| Compound | Case | Functional | Mean O-Ta bond length between it and the substrate before the kick [Å] | net Bader charge of the kicked oxygen atom prior to recoil [e] | Average net atomic charge (Bader) per Ta atom bonded to it before the recoil is applied [e] |
|---|---|---|---|---|---|
| initially bare cubic TaN(100), then modified (added O: 5.2 per nm²) | recoil ejection of O from the surface, kick along the outward normal to the O atom, which has 2 O-Ta bonds to the surface and is outermost, 0.77 nm² cell at 0 K | r2SCAN | 1.92 | -1.15 | 2.16 |